DFT results

[r2SCAN+rVV10] K2ReI2Cl4 [I4/mmm]: energy separation to the next valence band of the same spin = 0.11 eV
[r2SCAN+rVV10] SnSbTeSe2 [P21/m]: bulk modulus K = 25 GPa
[DFT (r2SCAN)] Na3PtO4 [P2/c]: electron DOS mass mde = 19 mₑ, effective conduction band density of states (300 K) = 2.1e+21 cm⁻³, CB1–CB2 separation within the CBM spin channel = 0.00 eV, hole eff. mass = 1.9 mₑ, density-of-states mass md* for holes = 2.3 mₑ, NV (300 K) = 8.5e+19 cm⁻³
[DFT (r2SCAN)] HfZr4Ge4 [P41212]: average QTAIM charge of Hf = 1.15 e, average QTAIM charge of Zr = 1.34 e, average QTAIM charge of Ge = -1.62 e